Calculated properties

crystal & system & method & IE of occupied level 1, numbered from the top with degenerate levels merged [eV] & IE of occupied level 2, numbered from the top with degenerate levels merged [eV] & IE of occupied level 3, numbered from the top with degenerate levels merged [eV] & IE of occupied level 4, numbered from the top with degenerate levels merged [eV] & IE of occupied level 5, numbered from the top with degenerate levels merged [eV] & IE of occupied level 6, numbered from the top with degenerate levels merged [eV] \\
\hline
gaseous BCl2(hfac) & name: dichloro(hexafluoroacetylacetonato)borane & G0W0@ωB97X-D3(BJ)//ωB97X-D3(BJ) & 11.1 & 11.3 & 11.5 & 12.0 & 13.2 & 13.8 \\